Formula, System, Method, Mean Si-Cl bond length between added atoms and the substrate [Å]
"(111)-oriented fluorite-phase CoSi₂, terminated by Si, with chlorine deposited at random positions (4.1 at./nm²) and annealed", "147 Å² surface cell, as-cut distance 0.77 Å from the topmost layer to the (Co) layer beneath, average of 2 structures", DFT (r2SCAN), 2.06